crystal, symmetry, system, observed, functional, remark, result
ReNiSb, "F-43m, cubic", -, -, MACE-MPA-0 (machine-learned potential), -, softest optical mode frequency at q = 0 (negative if unstable) 82.69 1/cm
MoVS4, -, 2D sheet, -, DFT-PBEsol, -, DOS within ~0.2 eV of EF 0.532 states/eV per atom
Cd2SSe, P3m1, +3% biaxial strain in the (11-20) plane, -, DFT-PBE, -, energy difference ΔE with respect to the unstrained lattice 11.60 meV/atom; average in-plane stress (tensile positive) 2.210 GPa
TaWCN, Pmm2, -, -, DFT-PBE, -, distance from Ta to its farthest first-shell neighbor 2.248 Å
ordered Hf1.5Zr0.5CN, "I4/mmm, tetragonal", -0.75% biaxial strain in the (001) plane, -, DFT (r2SCAN), -, atomic volume 12.0 A^3/atom
In5NAs4, "Cm, monoclinic", -, -, DFT-PBE, -, atomic volume 26.3 A^3/atom
Ti4V3MoN4, "Pmm2, orthorhombic", -3% biaxial strain in the (010) plane, -, DFT-PBEsol, -, a 3.809 Å; unit cell dimension b 4.254 Å; c-axis length 8.265 Å; volumetric mass density 6.154 g/cm3; average nearest-neighbor distance ⟨dNN⟩ 1.936 Å; minimum first-shell coordination distance d_min of N 1.913 Å
MnFePd3Ni3, "P4mm, tetragonal", -1.5% biaxial strain in the (001) plane, -, DFT-PBE, -, DOS within ~0.2 eV of EF 0.677 states/eV per atom; DOS spin polarization near EF -36.39 %; maximum local spin moment 3.651 μB
InAlAsN, "Pmm2, orthorhombic", +0.75% biaxial strain in the (001) plane, -, DFT-PBE, "doubtful: the k-mesh, or the interpolation on it, may be too coarse", DOS within ~0.2 eV of EF 0.272 states/eV per atom
zinc-blende GaSb, -, +3% biaxial strain in the (001) plane, -, MACE-MPA-0 (machine-learned potential), -, atomic volume 30.6 A^3/atom
ordered Pt2Sn1.5Si1.5, "P-6m2, hexagonal", -, -, DFT-PBE, -, atomic volume 19.5 A^3/atom
FeNiB2, "Pmc2_1, orthorhombic", -, -, DFT-PBEsol, -, atomic volume 7.7 A^3/atom
HfSi2N4, "P2_1/m, monoclinic", -, -, DFT-PBE, doubtful, hole effective mass (harmonic mean over directions) 1.593 m_e
IrAl3, "Pmm2, orthorhombic", -, -, DFT-PBEsol, -, incompressibility 157 GPa
ScInGa2O6, R3, +2.25% biaxial strain in the (0001) plane, -, DFT-PBEsol, -, atomic volume 11.1 A^3/atom
Cs2Ge2Cl5Br, Cmmm, -, -, DFT-PBEsol, -, CBM effective mass 0.10 m_e
cubic AlP, -, -, bulk modulus = 95 GPa, GFN1-xTB (tight binding), -, incompressibility 69 GPa
BaAg2Se2, "I4/mmm, tetragonal", -1% biaxial strain in the (001) plane, -, HSE06@PBE, -, calculated smallest direct gap 1.565 eV
ZnCdV2O7, C2/m, C2 order with 67% unlike pairs, -, hybrid DFT (HSE06), doubtful: it includes the strain energy of another functional's geometry, total energy with respect to the C2 configuration with 100% unlike-atom pairs -0.709 meV/atom
Sn5Ge7, "C2, monoclinic", -1.5% biaxial strain in the (010) plane, -, hybrid DFT (HSE06), -, calculated smallest direct gap 0.592 eV
ordered MgSn0.5Si0.5O3, "R3, rhombohedral", -, -, rigid-ion Morse (force field), -, atomic volume 10.3 A^3/atom
VGaP, "P-62m, hexagonal", on the lattice of TaGaP, -, DFT-PBE, -, DOS within ~0.2 eV of EF 0.818 states/eV per atom
ordered Zn2Ge0.5Si0.5O4, "I-4, tetragonal", +1.2% shear strain between [001] and [100], -, rigid-ion Morse (force field), -, energy difference ΔE with respect to the unstrained lattice 0.368 meV/atom; stress in shear 0.823 GPa
LuVHg, "I4mm, tetragonal", -, -, PET-OMat-S (machine-learned potential), not the ground state, incompressibility 73 GPa